DFT results

Task: estimate the DFT (PBEsol) result for the (11-20) surface of MgHgSe2 [R3m] (4.3 Å film).
Answer: electron affinity 3.9 eV